First-principles data

Calculations on the (001) surface of Ta2VC3 (Immm) (14.0 Å film) with DFT-PBE yield a surface energy of 3.46 J m⁻².

Calculations on a (110)-oriented surface of L10 CoPt (9.4 Å thick film) with EAM (force field) yield a surface energy of 2.56 J m⁻².

Calculations on a (10$\bar{1}$0)-oriented surface of hexagonal close-packed Ru (18.6 Å thick film) with EAM (force field) yield a surface energy of 2.93 J m⁻².

With DFT (LDA), we obtain for a (010)-oriented surface of Au$_2$O$_3$ (No. 43) (12.8 Å thick film) (remark: doubtful: it includes the strain energy of another functional's geometry) a surface energy of 1.61 J m⁻².

Calculations on a (001)-oriented surface of ordered Hf$_{0.5}$Zr$_{0.5}$O$_2$ (No. 4) (10.5 Å thick film) with DFT-PBEsol yield a surface energy of 2.61 J m⁻².

Calculations on a (100)-oriented surface of Sc$_2$InN$_3$ (No. 12) (14.2 Å thick film) with DFT (LDA) yield a surface energy of 2.48 J m⁻².

Calculations on a (001)-oriented surface of SrSi$_2$ (No. 212) (8.1 Å thick film) with DFT-PBE (remark: doubtful: it includes the strain energy of another functional's geometry) yield a surface energy of 0.83 J m⁻².

With DFT (r2SCAN), we obtain for a (11$\bar{2}$0)-oriented surface of Tl$_3$Br$_2$I (No. 187) (9.1 Å thick film) (remark: doubtful: it includes the strain energy of another functional's geometry) a surface energy of 0.14 J m⁻².